DFT results

Compound & Symmetry & Case & Method & Remark & Result \\
\hline
Ni₂Cu₃Al₃ & C2/m, monoclinic & - & PBEsol & - & atomic volume 12 A^3/atom \\
Na2Li2OSe & R3m & at 3 GPa & PBE+D3(BJ) & - & computed energy gap 1.8 eV \\
BaPbTi₂O₆ & Pmm2, orthorhombic & - & LAK & doubtful: it includes the strain energy of another functional's geometry & heat of formation -3.0 eV/atom \\
AlInGa₂S₆ & R3, rhombohedral & +2.4% isotropic strain within the (0001) plane & PBEsol & - & computed energy gap 0.7 eV \\
Rb₄CuPBr₃ & P6̄m2, hexagonal & - & RPBE & - & heat of formation -1.3 eV/atom \\
BaBrI & F4̄3m, cubic & pressurized to 8 GPa & MACE-MPA-0+D3(BJ) (machine-learned potential) & without LO-TO splitting & ω_max(Γ) 133 1/cm \\
Ge₃Si & R3m, rhombohedral & +1.2% isotropic strain within the (112̄0) plane & Tersoff (force field) & - & lowest zone-center optical phonon frequency (negative if imaginary) 119.7 1/cm \\
Al₂SnO₅ & Cmcm, orthorhombic & +0.8% isotropic strain within the (001) plane & PBEsol & - & atomic volume 11 A^3/atom \\
TaReSe₃Te & P3m1, trigonal & - & rVV10 & - & atomic volume 23 A^3/atom \\
FeTaS₄ & P6̄m2, hexagonal & pressurized to 0.5 GPa & rev-vdW-DF2 & - & length of lattice vector a 3.241 Å; c 11.56 Å; theoretical density 5.765 g/cm3; mean nearest-neighbour distance 2.374 Å; avg. NN distance at the Fe site (6 neighbors) 2.289 Å \\
HfW3Mo2N6 & C2/m & - & LDA & - & atomic volume 10 A^3/atom \\
Cs₆PAs & P6̄m2, hexagonal & - & PBE & - & theoretical density 3.775 g/cm3; mean nearest-neighbour distance 3.690 Å; length of lattice vector a 6.381 Å; c 11.27 Å; average distance from the Cs site to its first coordination shell 4.039 Å \\
rutile TiO2 & P42/mnm & +1% biaxial strain in the (001) plane & r2SCAN & - & εzz (z normal to the (001) plane) -0.609 % \\
AlB₃N₄ & Pmm2, orthorhombic & pressurized to 3 GPa & GFN1-xTB (tight binding) & doubtful & orientationally averaged effective hole mass (harmonic average) 1.984 m0 \\
Sr2ZrPbO6 & P4/mmm & on the lattice of Sr2TiPbO6 & PBEsol & - & mean nearest-neighbour distance 2.191 Å; avg. NN distance at the Zr site (6 neighbors) 2.024 Å \\
Cd₄CuGaO₆ & P2/m, monoclinic & pressurized to 1.5 GPa & PBEsol & - & length of lattice vector a 5.533 Å; length of lattice vector b 3.252 Å; c 7.946 Å; theoretical density 7.895 g/cm3; mean nearest-neighbour distance 2.140 Å; minimum first-shell distance around Ga 1.917 Å \\